Calculations on N replacing B in tetragonal iron hemiboride (space group I4/mcm) (1-in-8 replacement) with PBEsol yield a unit cell dimension a of 4.956 Å, a unit-cell parameter c of 4.224 Å, a doped-site bond distance d_avg, averaged over the 10 nearest neighbours of 2.141 Å and a relative change in volume per atom of 0.520 %.